First-principles data

BaAu2SnTe4 in I222 by DFT-PBEsol (remark: without LO-TO splitting) => maximum zone-center phonon frequency (no LO-TO splitting) 178 1/cm